With DFT (r2SCAN), we obtain for KTaO₃ (potassium metatantalate) (space group Pm-3m) (cubic perovskite structure, in tension along [111], other stresses relaxed) (remark: run without spin, though a magnetic state lies lower at the highest stress; past the first instability in r2SCAN) a shortest K-O distance (among the unstrained crystal's neighbours, at the highest stress) of 2.63 Å, a longest K-O distance (among the unstrained crystal's neighbours, at the highest stress) of 3.78 Å, a shortest Ta-O distance (among the unstrained crystal's neighbours, at the highest stress) of 2.3 Å and a longest Ta-O distance (among the unstrained crystal's neighbours, at the highest stress) of 2.30 Å.